Calculated properties

Task: estimate the HSE06 ΔSCF on r2SCAN+rVV10 geometries result for a surface Hf atom (bonded to 4 O and 2 F, and to N of the adsorbate; 1.0 Å below the adsorbate-free surface's top heavy atom) beside intact adsorbed NH3 on surface-fluorinated monoclinic HfO$_{2}$(001) bearing 7.6 bridging fluorine atoms per square nanometer (surface coverage 0.95 nm⁻²) (remark: its lab check passed, but had no case like this; one of several forms of this termination; the surface is metastable, as it has a lower form; its calibration, in a metal, may not carry over; less sure for a transition metal in a compound).
Answer: Hf 4f7/2 core-level binding energy (CLBE, from the surface's pre-adsorption vacuum level, aligned to one measured peak) 22.63 eV